SevenNet-0 (machine-learned potential) gives a neutral As self-interstitial in As6Ga3In4P (P1) (28-atom cell, from the pure elements) a formation energy E_f of 1.78 eV.
PBEsol gives neutral Fe on the Pt site in Fe9NiPt2 (P4/mmm) (48-atom cell, from the pure elements) a formation energy E_f of 0.95 eV.
r2SCAN+SOC gives a neutral Y vacancy (site 2 of 2) in LaY4Al5 (P4/mmm) (40-atom cell, from the pure elements) (remark: doubtful: it includes the strain energy of another functional's geometry) a formation energy E_f of 1.98 eV.
HSE06 predicts that a neutral Sc vacancy (3-fold site) in CSc3 (R-3m) (36-atom cell, Sc-rich) (remark: doubtful: it includes the strain energy of another functional's geometry) has a formation energy E_f of 3.89 eV.
MS-PBEl gives a neutral Si vacancy (next to 4 Ge) in C3Ge4Si3 (Cm) (30-atom cell, from the pure elements) (remark: doubtful: the cell isn't fully relaxed) a formation energy E_f of -1.10 eV.
r2SCAN gives a neutral C vacancy (next to 2 Ta and 4 Zr) in C3Ta2Zr (I4/mmm) (30-atom cell, from the pure elements) a formation energy E_f of 0.80 eV.
r2SCAN+rVV10 predicts that a neutral C vacancy in CMn2Sc2Si2 (I4/mmm) (35-atom cell, from the pure elements) (remark: doubtful: it includes the strain energy of another functional's geometry) has a formation energy E_f of -0.66 eV.
r2SCAN gives neutral Ga on the Al site (site 1 of 2) in Al3GaSb4 (Pmm2) (32-atom cell, from the pure elements) a formation energy E_f of 0.08 eV.